Relaxed structures from a DFT study of Ag substituting for Al at the (112)[1-10] symmetric tilt grain boundary in θ-CuAl2

They can include metastable forms and reference structures, such as a clean host or a free molecule. Learned potentials proposed many of the starting structures, and made any amorphous part.

A slab (AgAl91Cu46), relaxed in r2SCAN with the first 26 atoms held:
138
Lattice="8.4873 4.8752 0 0 9.7504 0 0 0 36.73" pbc="T T F"
Al 4.653 9.861 16.33
Cu 5.326 12.283 16.344
Cu 1.134 2.365 16.442
Cu 1.128 7.278 16.404
Cu 5.34 7.372 16.353
Al 7.498 8.501 16.944
Al 7.402 13.268 17.236
Al 3.289 3.054 17.622
Al 3.202 7.982 17.62
Al 0.022 5.878 18.091
Al 8.321 5.877 18.073
Cu 2.542 5.522 18.235
Cu 2.274 10.495 18.33
Al 5.314 6.227 18.544
Cu 5.461 8.673 18.502
Al 5.428 11.358 18.605
Al 1.071 3.484 19.176
Al 1.094 8.432 19.334
Cu 7.394 7.242 19.864
Cu 7.496 12.094 19.878
Cu 3.29 2.313 19.969
Cu 3.291 7.186 19.957
Al 6.75 4.679 20.083
Al 3.899 9.619 20.14
Al 6.899 9.654 20.135
Al 3.986 4.658 20.159
Al 3.206 8.314 6.544
Al 3.199 3.481 6.976
Cu 3.198 6.042 7.183
Al 7.555 6.23 7.54
Al 7.322 11.102 7.536
Al 1.126 4.962 7.654
Al 5.259 4.968 7.691
Cu 1.132 7.435 7.791
Cu 5.269 7.442 7.806
Cu 1.136 2.538 7.917
Cu 5.263 12.294 7.929
Al 1.748 9.945 7.953
Al 4.642 9.949 7.975
Al 7.39 8.647 8.603
Al 7.49 13.519 8.594
Al 3.203 7.395 9.35
Al 3.204 2.399 9.468
Cu 1.094 3.789 10.001
Cu 5.313 3.795 10.024
Al 0.333 6.221 10.02
Al 6.065 6.237 10.045
Cu 1.067 8.616 10.008
Cu 5.325 8.626 10.04
Al 0.315 1.347 10.061
Al 6.084 11.109 10.079
Al 3.201 5.055 10.679
Al 3.194 9.833 10.709
Al 7.441 8.579 11.434
Al 7.438 13.452 11.435
Al 1.838 2.514 12.094
Cu 1.076 4.947 12.099
Cu 5.317 4.962 12.13
Al 1.842 7.389 12.085
Al 4.543 7.404 12.113
Cu 1.064 9.821 12.104
Cu 5.322 9.841 12.146
Al 4.558 12.284 12.119
Al 7.44 6.228 12.745
Al 7.441 11.097 12.754
Al 3.196 4.88 13.523
Al 3.191 9.728 13.517
Al 0.257 3.646 14.148
Cu 1.066 1.268 14.18
Al 6.097 3.704 14.209
Cu 1.061 6.145 14.173
Cu 5.325 6.172 14.212
Al 0.272 8.527 14.163
Al 6.089 8.587 14.227
Cu 5.315 11.037 14.23
Al 3.188 2.526 14.852
Al 3.193 7.405 14.863
Al 7.442 5.951 15.543
Al 7.453 10.949 15.558
Al 1.781 4.774 16.07
Al 1.819 9.681 16.082
Al 4.601 4.946 16.24
Al 1.144 1.109 20.706
Al 1.178 5.891 20.701
Al 5.379 7.304 21.395
Al 5.404 12.119 21.38
Cu 7.507 6.043 22.039
Al 2.462 3.54 22.122
Cu 3.279 6.024 22.128
Al 2.494 8.42 22.136
Al 8.292 8.429 22.102
Cu 7.542 10.921 22.116
Al 8.313 13.324 22.064
Cu 3.277 10.899 22.15
Al 5.397 4.734 22.721
Al 5.404 9.608 22.794
Al 1.147 1.208 23.524
Al 1.152 6.11 23.551
Cu 7.531 4.837 24.115
Al 4.025 2.392 24.227
Cu 3.245 4.82 24.192
Al 4.02 7.268 24.24
Al 6.756 7.265 24.191
Cu 3.286 9.693 24.221
Cu 7.518 9.701 24.208
Al 6.748 12.138 24.165
Al 1.132 3.56 24.788
Al 1.183 8.454 24.876
Al 5.377 4.896 25.463
Al 5.394 9.784 25.64
Al 8.361 6.087 26.219
Cu 7.557 13.338 26.174
Cu 3.269 3.636 26.302
Al 2.48 6.089 26.311
Cu 3.275 8.51 26.349
Cu 7.461 8.499 26.327
Al 2.584 10.95 26.332
Al 8.245 10.95 26.326
Al 5.361 7.231 26.928
Al 5.377 12.172 26.912
Al 1.133 3.44 27.45
Al 1.051 8.585 27.73
Al 6.515 4.924 27.836
Cu 3.337 7.236 28.508
Cu 7.409 7.173 28.526
Cu 7.426 12.257 28.524
Cu 3.301 2.37 28.592
Al 3.495 4.8 28.567
Al 3.332 9.66 28.647
Al 7.424 9.66 28.657
Al 1.147 6.2 28.888
Al 1.06 1.169 29.108
Cu 5.376 8.554 29.291
Al 5.386 11.06 29.51
Cu 5.396 3.698 29.617
Ag 1.2 3.751 29.907
Al 5.368 6.215 29.863
Al 7.622 4.619 30.234

A slab (AgAl91Cu46), relaxed in r2SCAN with the first 26 atoms held:
138
Lattice="8.4873 4.8752 0 0 9.7504 0 0 0 36.73" pbc="T T F"
Al 4.653 9.861 16.33
Cu 5.326 12.283 16.344
Cu 1.134 2.365 16.442
Cu 1.128 7.278 16.404
Cu 5.34 7.372 16.353
Al 7.498 8.501 16.944
Al 7.402 13.268 17.236
Al 3.289 3.054 17.622
Al 3.202 7.982 17.62
Al 0.022 5.878 18.091
Al 8.321 5.877 18.073
Cu 2.542 5.522 18.235
Cu 2.274 10.495 18.33
Al 5.314 6.227 18.544
Cu 5.461 8.673 18.502
Al 5.428 11.358 18.605
Al 1.071 3.484 19.176
Al 1.094 8.432 19.334
Cu 7.394 7.242 19.864
Cu 7.496 12.094 19.878
Cu 3.29 2.313 19.969
Cu 3.291 7.186 19.957
Al 6.75 4.679 20.083
Al 3.899 9.619 20.14
Al 6.899 9.654 20.135
Al 3.986 4.658 20.159
Al 3.206 8.314 6.544
Al 3.2 3.479 6.977
Cu 3.199 6.041 7.18
Al 7.556 6.229 7.543
Al 7.324 11.101 7.538
Al 1.128 4.961 7.659
Al 5.259 4.967 7.691
Cu 1.133 7.435 7.792
Cu 5.27 7.442 7.806
Cu 1.137 2.538 7.921
Cu 5.264 12.293 7.93
Al 1.751 9.945 7.957
Al 4.641 9.949 7.976
Al 7.391 8.647 8.604
Al 7.491 13.518 8.595
Al 3.203 7.392 9.35
Al 3.205 2.399 9.471
Cu 1.094 3.788 10.006
Cu 5.313 3.794 10.025
Al 0.333 6.221 10.022
Al 6.065 6.236 10.046
Cu 1.068 8.615 10.01
Cu 5.325 8.625 10.04
Al 0.316 1.347 10.063
Al 6.085 11.108 10.08
Al 3.201 5.055 10.681
Al 3.195 9.832 10.71
Al 7.441 8.579 11.436
Al 7.438 13.451 11.435
Al 1.839 2.513 12.097
Cu 1.076 4.946 12.103
Cu 5.318 4.961 12.13
Al 1.841 7.389 12.088
Al 4.542 7.404 12.113
Cu 1.065 9.821 12.106
Cu 5.322 9.841 12.146
Al 4.559 12.284 12.12
Al 7.44 6.227 12.747
Al 7.441 11.098 12.753
Al 3.197 4.883 13.524
Al 3.192 9.728 13.519
Cu 1.066 1.268 14.181
Al 0.257 3.646 14.151
Al 6.098 3.705 14.209
Cu 1.06 6.145 14.175
Cu 5.325 6.172 14.212
Al 0.272 8.527 14.165
Al 6.087 8.586 14.226
Cu 5.316 11.037 14.229
Al 3.189 2.526 14.851
Al 3.193 7.405 14.863
Al 7.441 5.952 15.543
Al 7.452 10.951 15.559
Al 1.781 4.774 16.071
Al 1.818 9.681 16.084
Al 4.601 4.946 16.241
Al 1.141 1.106 20.706
Al 1.183 5.895 20.695
Al 5.375 7.297 21.397
Al 5.403 12.125 21.384
Cu 7.507 6.042 22.044
Al 2.463 3.543 22.137
Cu 3.274 6.017 22.14
Al 2.486 8.418 22.132
Al 8.301 8.428 22.093
Cu 3.269 10.905 22.146
Cu 7.55 10.929 22.1
Al 8.309 13.328 22.069
Al 5.391 4.733 22.733
Al 5.401 9.613 22.76
Al 1.139 1.235 23.537
Al 1.153 6.111 23.554
Cu 7.523 4.846 24.128
Al 4.007 2.401 24.243
Cu 3.237 4.818 24.225
Al 4.021 7.275 24.241
Al 6.75 7.269 24.17
Cu 3.257 9.7 24.204
Cu 7.53 9.705 24.169
Al 6.73 12.146 24.152
Al 1.15 3.558 24.911
Al 1.155 8.469 24.896
Al 5.356 4.928 25.478
Al 5.369 9.813 25.527
Al 8.337 11.003 26.23
Cu 7.505 13.357 26.191
Al 2.531 6.111 26.345
Al 8.349 6.099 26.258
Cu 3.256 8.524 26.332
Cu 7.521 8.467 26.252
Al 2.549 10.974 26.338
Cu 3.235 3.64 26.362
Al 5.328 7.32 27.006
Al 5.325 12.14 27.029
Al 1.067 8.58 27.74
Al 1.063 3.62 27.808
Al 6.428 4.972 27.837
Al 6.589 9.873 27.937
Cu 7.367 7.234 28.51
Cu 7.387 12.295 28.527
Cu 3.284 2.401 28.596
Al 3.481 4.838 28.599
Cu 3.289 7.282 28.567
Al 3.486 9.721 28.573
Al 1.049 6.142 28.827
Al 1.072 1.226 28.991
Cu 5.38 3.719 29.647
Cu 5.342 8.579 29.578
Al 5.369 11.09 29.945
Al 5.366 6.231 29.957
Al 7.663 4.639 30.15
Ag 7.854 9.407 30.088

A slab (AgAl91Cu46), relaxed in r2SCAN with the first 26 atoms held:
138
Lattice="8.4873 4.8752 0 0 9.7504 0 0 0 36.73" pbc="T T F"
Al 4.653 9.861 16.33
Cu 5.326 12.283 16.344
Cu 1.134 2.365 16.442
Cu 1.128 7.278 16.404
Cu 5.34 7.372 16.353
Al 7.498 8.501 16.944
Al 7.402 13.268 17.236
Al 3.289 3.054 17.622
Al 3.202 7.982 17.62
Al 0.022 5.878 18.091
Al 8.321 5.877 18.073
Cu 2.542 5.522 18.235
Cu 2.274 10.495 18.33
Al 5.314 6.227 18.544
Cu 5.461 8.673 18.502
Al 5.428 11.358 18.605
Al 1.071 3.484 19.176
Al 1.094 8.432 19.334
Cu 7.394 7.242 19.864
Cu 7.496 12.094 19.878
Cu 3.29 2.313 19.969
Cu 3.291 7.186 19.957
Al 6.75 4.679 20.083
Al 3.899 9.619 20.14
Al 6.899 9.654 20.135
Al 3.986 4.658 20.159
Al 3.232 8.316 6.529
Al 3.159 3.496 6.977
Cu 3.196 6.037 7.156
Ag 7.29 11.005 7.43
Al 1.094 4.979 7.586
Al 7.567 6.177 7.569
Al 5.253 4.953 7.698
Cu 5.276 7.417 7.796
Cu 1.196 7.458 7.782
Cu 1.116 2.538 7.916
Al 4.716 9.934 7.912
Al 1.8 9.955 7.964
Cu 5.158 12.313 7.961
Al 7.466 13.406 8.549
Al 7.386 8.631 8.579
Al 3.211 7.393 9.338
Al 3.177 2.41 9.485
Cu 1.085 3.807 9.993
Cu 5.303 3.801 10.036
Al 0.333 6.227 10.017
Al 6.062 6.232 10.048
Cu 1.057 8.616 9.988
Cu 5.329 8.627 10.028
Al 0.317 1.352 10.063
Al 6.064 11.112 10.067
Al 3.195 5.063 10.696
Al 3.192 9.825 10.698
Al 7.439 8.603 11.418
Al 7.435 13.437 11.418
Al 1.837 2.517 12.093
Cu 1.076 4.944 12.109
Cu 5.32 4.96 12.138
Al 1.835 7.385 12.085
Al 4.537 7.404 12.11
Cu 1.057 9.816 12.095
Cu 5.312 9.838 12.144
Al 4.557 12.283 12.126
Al 7.439 6.234 12.742
Al 7.437 11.095 12.747
Al 3.195 4.883 13.53
Al 3.186 9.722 13.512
Al 0.256 3.643 14.149
Cu 1.067 1.265 14.175
Al 6.099 3.704 14.213
Cu 1.059 6.145 14.18
Cu 5.325 6.172 14.214
Al 0.271 8.526 14.161
Al 6.084 8.586 14.226
Cu 5.311 11.033 14.231
Al 3.188 2.522 14.853
Al 3.19 7.403 14.861
Al 7.444 5.954 15.54
Al 7.45 10.952 15.555
Al 1.781 4.773 16.072
Al 1.815 9.681 16.083
Al 4.601 4.947 16.244
Al 1.142 1.102 20.707
Al 1.184 5.897 20.693
Al 5.376 7.289 21.394
Al 5.402 12.127 21.386
Cu 7.508 6.038 22.043
Al 2.464 3.542 22.135
Cu 3.275 6.016 22.136
Al 2.486 8.416 22.135
Al 8.3 8.424 22.089
Cu 7.549 10.931 22.091
Al 8.31 13.328 22.07
Cu 3.269 10.902 22.158
Al 5.393 4.734 22.741
Al 5.396 9.607 22.739
Al 1.133 1.23 23.541
Al 1.152 6.11 23.551
Cu 7.521 4.836 24.134
Al 6.738 7.264 24.15
Cu 3.242 4.812 24.216
Cu 3.241 9.691 24.221
Cu 7.524 9.707 24.15
Al 6.74 12.142 24.152
Al 4 2.395 24.256
Al 3.998 7.269 24.252
Al 1.142 3.571 24.907
Al 1.144 8.451 24.908
Al 5.357 4.921 25.49
Al 5.356 9.796 25.484
Al 8.346 6.108 26.234
Cu 7.498 8.463 26.219
Al 8.343 10.981 26.246
Cu 7.501 13.341 26.212
Al 2.525 6.096 26.35
Cu 3.226 3.639 26.359
Cu 3.23 8.517 26.362
Al 2.529 10.97 26.356
Al 5.305 7.292 26.991
Al 5.305 12.177 26.992
Al 1.039 3.646 27.781
Al 1.035 8.52 27.78
Al 6.458 9.879 27.848
Al 6.484 5.006 27.852
Cu 7.352 7.364 28.54
Cu 7.354 12.225 28.539
Cu 3.253 2.391 28.595
Al 3.437 4.83 28.605
Cu 3.256 7.266 28.593
Al 3.419 9.704 28.624
Al 0.995 1.221 28.954
Al 1.008 6.096 28.955
Cu 5.363 3.728 29.607
Cu 5.356 8.604 29.613
Al 5.341 6.231 29.932
Al 5.328 11.109 29.938
Al 7.639 4.576 30.196
Al 7.627 9.486 30.193

A slab (AgAl91Cu46), relaxed in r2SCAN with the first 26 atoms held:
138
Lattice="8.4873 4.8752 0 0 9.7504 0 0 0 36.73" pbc="T T F"
Al 4.653 9.861 16.33
Cu 5.326 12.283 16.344
Cu 1.134 2.365 16.442
Cu 1.128 7.278 16.404
Cu 5.34 7.372 16.353
Al 7.498 8.501 16.944
Al 7.402 13.268 17.236
Al 3.289 3.054 17.622
Al 3.202 7.982 17.62
Al 0.022 5.878 18.091
Al 8.321 5.877 18.073
Cu 2.542 5.522 18.235
Cu 2.274 10.495 18.33
Al 5.314 6.227 18.544
Cu 5.461 8.673 18.502
Al 5.428 11.358 18.605
Al 1.071 3.484 19.176
Al 1.094 8.432 19.334
Cu 7.394 7.242 19.864
Cu 7.496 12.094 19.878
Cu 3.29 2.313 19.969
Cu 3.291 7.186 19.957
Al 6.75 4.679 20.083
Al 3.899 9.619 20.14
Al 6.899 9.654 20.135
Al 3.986 4.658 20.159
Al 3.205 8.316 6.543
Al 3.199 3.482 6.975
Cu 3.197 6.044 7.181
Al 7.554 6.231 7.543
Al 7.322 11.104 7.535
Al 1.126 4.963 7.654
Al 5.258 4.969 7.691
Cu 1.132 7.437 7.79
Cu 5.269 7.444 7.805
Cu 1.136 2.54 7.918
Cu 5.263 12.295 7.928
Al 1.749 9.946 7.954
Al 4.64 9.951 7.975
Al 7.39 8.65 8.603
Al 7.49 13.519 8.594
Al 3.202 7.397 9.349
Al 3.204 2.401 9.469
Cu 1.093 3.791 10.002
Cu 5.312 3.796 10.024
Al 0.333 6.222 10.019
Al 6.064 6.239 10.045
Cu 1.067 8.617 10.008
Cu 5.324 8.628 10.039
Al 0.315 1.349 10.062
Al 6.084 11.11 10.079
Al 3.201 5.058 10.678
Al 3.194 9.834 10.71
Al 7.44 8.581 11.435
Al 7.437 13.453 11.435
Al 1.838 2.515 12.095
Cu 1.076 4.948 12.1
Cu 5.317 4.963 12.13
Al 1.842 7.39 12.086
Al 4.541 7.406 12.112
Cu 1.064 9.822 12.105
Cu 5.322 9.843 12.145
Al 4.558 12.285 12.119
Al 7.44 6.229 12.746
Al 7.44 11.099 12.754
Al 3.196 4.882 13.523
Al 3.191 9.728 13.518
Al 0.257 3.647 14.148
Cu 1.066 1.269 14.181
Al 6.098 3.705 14.208
Cu 1.061 6.146 14.173
Cu 5.325 6.173 14.212
Al 0.271 8.527 14.163
Al 6.088 8.588 14.226
Cu 5.314 11.038 14.229
Al 3.188 2.526 14.852
Al 3.193 7.407 14.863
Al 7.442 5.948 15.544
Al 7.453 10.949 15.557
Al 1.779 4.774 16.07
Al 1.817 9.681 16.083
Al 4.599 4.947 16.24
Al 1.141 1.104 20.708
Al 1.178 5.896 20.695
Al 5.374 7.304 21.39
Al 5.402 12.122 21.38
Cu 7.5 6.052 22.037
Al 2.463 3.539 22.128
Cu 3.275 6.019 22.128
Al 2.499 8.418 22.131
Al 8.296 8.431 22.108
Cu 3.273 10.9 22.149
Cu 7.543 10.921 22.113
Al 8.315 13.328 22.057
Al 5.387 4.737 22.736
Al 5.409 9.609 22.791
Al 1.146 1.237 23.528
Al 1.151 6.077 23.542
Cu 7.521 4.85 24.099
Al 6.721 12.133 24.148
Al 4.006 2.389 24.232
Cu 3.245 4.813 24.197
Al 4.038 7.263 24.23
Al 6.766 7.27 24.204
Cu 3.295 9.695 24.217
Cu 7.526 9.691 24.203
Al 1.175 8.453 24.768
Al 1.133 3.566 24.91
Al 5.369 4.904 25.512
Al 5.42 9.779 25.641
Cu 7.518 13.34 26.131
Al 8.362 6.104 26.206
Cu 3.232 3.619 26.3
Al 2.509 6.113 26.287
Cu 3.321 8.505 26.34
Cu 7.51 8.503 26.345
Al 2.567 10.938 26.337
Al 8.261 10.98 26.283
Al 5.391 12.178 26.931
Al 5.382 7.221 26.967
Al 1.085 8.56 27.451
Al 1.153 3.56 27.798
Al 6.636 4.907 27.9
Al 3.597 4.812 28.442
Cu 3.317 2.369 28.522
Cu 7.413 7.189 28.527
Cu 3.347 7.242 28.584
Al 7.371 9.702 28.568
Cu 7.456 12.268 28.554
Al 3.344 9.674 28.661
Al 1.17 6.096 28.805
Al 1.028 1.182 28.998
Cu 5.389 8.566 29.314
Cu 5.382 3.696 29.599
Al 5.38 11.08 29.56
Al 5.38 6.216 29.874
Ag 1.281 8.482 30.008
Al 7.488 4.67 30.458

A slab (AgAl91Cu46), relaxed in r2SCAN with the first 26 atoms held:
138
Lattice="8.4873 4.8752 0 0 9.7504 0 0 0 36.73" pbc="T T F"
Al 4.653 9.861 16.33
Cu 5.326 12.283 16.344
Cu 1.134 2.365 16.442
Cu 1.128 7.278 16.404
Cu 5.34 7.372 16.353
Al 7.498 8.501 16.944
Al 7.402 13.268 17.236
Al 3.289 3.054 17.622
Al 3.202 7.982 17.62
Al 0.022 5.878 18.091
Al 8.321 5.877 18.073
Cu 2.542 5.522 18.235
Cu 2.274 10.495 18.33
Al 5.314 6.227 18.544
Cu 5.461 8.673 18.502
Al 5.428 11.358 18.605
Al 1.071 3.484 19.176
Al 1.094 8.432 19.334
Cu 7.394 7.242 19.864
Cu 7.496 12.094 19.878
Cu 3.29 2.313 19.969
Cu 3.291 7.186 19.957
Al 6.75 4.679 20.083
Al 3.899 9.619 20.14
Al 6.899 9.654 20.135
Al 3.986 4.658 20.159
Al 3.2 8.374 6.525
Ag 3.194 3.48 6.848
Cu 3.194 6.125 7.143
Al 7.494 6.221 7.536
Al 7.371 11.095 7.527
Al 1.162 4.925 7.627
Al 5.209 4.928 7.668
Cu 1.143 7.44 7.79
Cu 5.247 7.446 7.807
Cu 1.022 2.518 7.967
Al 1.749 9.978 7.956
Al 4.634 9.979 7.979
Cu 5.362 12.27 7.981
Al 7.38 8.657 8.601
Al 7.49 13.526 8.595
Al 3.196 2.467 9.355
Al 3.197 7.399 9.356
Cu 1.091 3.788 10.016
Cu 5.305 3.792 10.039
Al 0.373 6.218 10.004
Al 6.017 6.232 10.031
Cu 1.073 8.631 10.002
Cu 5.313 8.641 10.036
Al 0.28 1.349 10.081
Al 6.114 11.108 10.1
Al 3.198 5.041 10.693
Al 3.19 9.902 10.688
Al 7.434 8.585 11.437
Al 7.439 13.457 11.434
Al 1.838 2.509 12.09
Cu 1.071 4.947 12.11
Cu 5.315 4.962 12.139
Al 1.841 7.391 12.084
Al 4.534 7.407 12.111
Cu 1.066 9.822 12.105
Cu 5.315 9.842 12.149
Al 4.554 12.281 12.117
Al 7.439 6.23 12.749
Al 7.437 11.104 12.755
Al 3.194 4.886 13.529
Al 3.188 9.729 13.512
Cu 1.067 1.267 14.184
Al 0.258 3.642 14.155
Al 6.097 3.703 14.214
Cu 1.057 6.145 14.176
Cu 5.323 6.172 14.214
Al 0.271 8.529 14.16
Al 6.086 8.589 14.223
Cu 5.311 11.037 14.232
Al 3.187 2.524 14.85
Al 3.191 7.406 14.863
Al 7.442 5.952 15.543
Al 7.449 10.953 15.561
Al 1.78 4.775 16.072
Al 1.819 9.68 16.085
Al 4.599 4.948 16.245
Al 1.144 1.103 20.707
Al 1.186 5.895 20.694
Al 5.376 7.289 21.395
Al 5.403 12.124 21.386
Cu 7.509 6.038 22.042
Al 2.466 3.541 22.136
Cu 3.276 6.015 22.137
Al 2.488 8.416 22.135
Al 8.302 8.423 22.087
Cu 7.551 10.93 22.091
Al 8.314 13.327 22.069
Cu 3.271 10.902 22.159
Al 5.394 4.733 22.741
Al 5.398 9.607 22.74
Al 1.136 1.228 23.54
Al 1.154 6.108 23.552
Cu 7.524 4.834 24.133
Cu 7.527 9.705 24.15
Cu 3.244 4.81 24.217
Al 6.741 7.262 24.15
Cu 3.245 9.689 24.222
Al 6.743 12.14 24.151
Al 4.003 2.393 24.256
Al 4.002 7.266 24.251
Al 1.146 3.569 24.909
Al 1.147 8.449 24.907
Al 5.36 4.918 25.488
Al 5.361 9.791 25.486
Al 8.349 6.104 26.235
Cu 7.502 8.46 26.219
Al 8.346 10.98 26.245
Cu 7.504 13.339 26.21
Cu 3.229 3.636 26.36
Al 2.528 6.093 26.35
Cu 3.234 8.512 26.36
Al 2.532 10.967 26.355
Al 5.309 7.29 26.992
Al 5.309 12.172 26.991
Al 1.041 3.642 27.783
Al 6.48 5.001 27.85
Al 1.04 8.516 27.777
Al 6.467 9.876 27.85
Cu 7.357 7.355 28.542
Cu 7.357 12.226 28.537
Cu 3.259 2.387 28.595
Al 3.437 4.827 28.608
Cu 3.258 7.262 28.592
Al 3.43 9.7 28.619
Al 1.005 1.216 28.953
Al 1.008 6.093 28.955
Cu 5.365 3.724 29.608
Cu 5.362 8.6 29.613
Al 5.342 6.228 29.932
Al 5.337 11.104 29.939
Al 7.641 4.578 30.192
Al 7.635 9.474 30.193

A slab (AgAl91Cu46), relaxed in r2SCAN with the first 26 atoms held:
138
Lattice="8.4873 4.8752 0 0 9.7504 0 0 0 36.73" pbc="T T F"
Al 4.653 9.861 16.33
Cu 5.326 12.283 16.344
Cu 1.134 2.365 16.442
Cu 1.128 7.278 16.404
Cu 5.34 7.372 16.353
Al 7.498 8.501 16.944
Al 7.402 13.268 17.236
Al 3.289 3.054 17.622
Al 3.202 7.982 17.62
Al 0.022 5.878 18.091
Al 8.321 5.877 18.073
Cu 2.542 5.522 18.235
Cu 2.274 10.495 18.33
Al 5.314 6.227 18.544
Cu 5.461 8.673 18.502
Al 5.428 11.358 18.605
Al 1.071 3.484 19.176
Al 1.094 8.432 19.334
Cu 7.394 7.242 19.864
Cu 7.496 12.094 19.878
Cu 3.29 2.313 19.969
Cu 3.291 7.186 19.957
Al 6.75 4.679 20.083
Al 3.899 9.619 20.14
Al 6.899 9.654 20.135
Al 3.986 4.658 20.159
Ag 3.198 8.463 6.613
Al 3.192 3.481 7.007
Cu 3.186 6.011 7.339
Al 7.542 6.24 7.534
Al 7.314 11.107 7.528
Al 1.086 4.946 7.612
Al 5.277 4.956 7.664
Cu 1.128 2.534 7.913
Cu 1.074 7.384 7.859
Cu 5.308 7.395 7.884
Al 1.572 9.907 7.879
Al 4.776 9.921 7.93
Cu 5.259 12.293 7.931
Al 7.377 8.652 8.619
Al 7.493 13.522 8.604
Al 3.196 7.405 9.398
Al 3.2 2.368 9.455
Cu 1.094 3.783 9.994
Cu 5.311 3.789 10.022
Al 0.325 6.212 10.034
Cu 1.075 8.62 10.025
Al 0.325 1.343 10.074
Al 6.072 6.23 10.065
Cu 5.313 8.63 10.062
Al 6.076 11.107 10.1
Al 3.2 5.028 10.691
Al 3.191 9.839 10.716
Al 7.439 8.572 11.44
Al 7.437 13.446 11.441
Al 1.842 2.509 12.101
Cu 1.073 4.936 12.1
Cu 5.317 4.952 12.133
Al 1.831 7.379 12.096
Al 4.547 7.394 12.128
Cu 1.067 9.815 12.117
Al 4.551 12.28 12.127
Cu 5.315 9.835 12.159
Al 7.438 6.223 12.75
Al 7.44 11.092 12.755
Al 3.195 4.869 13.528
Al 3.19 9.747 13.534
Cu 1.062 1.265 14.186
Al 0.258 3.641 14.151
Al 6.098 3.702 14.213
Cu 1.06 6.14 14.173
Cu 5.321 6.169 14.213
Al 0.268 8.523 14.172
Al 6.091 8.584 14.233
Cu 5.317 11.035 14.235
Al 3.187 2.525 14.859
Al 3.192 7.407 14.854
Al 7.438 5.954 15.545
Al 7.453 10.952 15.559
Al 1.781 4.772 16.07
Al 1.816 9.681 16.089
Al 4.6 4.944 16.242
Al 1.145 1.105 20.708
Al 1.186 5.893 20.693
Al 5.378 7.289 21.396
Al 5.403 12.126 21.386
Cu 7.511 6.038 22.042
Al 2.465 3.541 22.136
Cu 3.276 6.016 22.136
Al 2.488 8.415 22.137
Al 8.303 8.424 22.088
Cu 7.552 10.93 22.09
Al 8.313 13.327 22.069
Cu 3.272 10.901 22.158
Al 5.397 4.733 22.74
Al 5.398 9.607 22.74
Al 1.137 1.231 23.541
Al 1.155 6.107 23.551
Cu 7.526 4.835 24.133
Cu 7.528 9.706 24.15
Cu 3.246 4.811 24.216
Al 6.743 7.262 24.15
Cu 3.246 9.689 24.221
Al 6.743 12.141 24.151
Al 4.004 2.394 24.256
Al 4.004 7.267 24.251
Al 1.147 3.57 24.907
Al 1.149 8.449 24.907
Al 5.362 4.919 25.486
Al 5.361 9.793 25.486
Al 8.351 6.105 26.235
Cu 7.503 8.461 26.219
Al 8.348 10.98 26.243
Cu 7.506 13.34 26.211
Al 2.53 6.094 26.35
Cu 3.231 3.638 26.36
Cu 3.236 8.513 26.36
Al 2.533 10.968 26.355
Al 5.311 7.292 26.989
Al 5.31 12.173 26.991
Al 1.043 3.644 27.781
Al 6.479 5.003 27.847
Al 1.044 8.519 27.778
Al 6.468 9.878 27.849
Cu 7.359 7.356 28.541
Cu 7.359 12.228 28.537
Cu 3.262 2.388 28.595
Al 3.439 4.828 28.608
Cu 3.261 7.264 28.592
Al 3.433 9.702 28.618
Al 1.009 1.219 28.952
Al 1.011 6.095 28.952
Cu 5.367 3.725 29.607
Cu 5.365 8.602 29.614
Al 5.343 6.23 29.932
Al 5.34 11.106 29.939
Al 7.643 4.585 30.187
Al 7.639 9.475 30.19
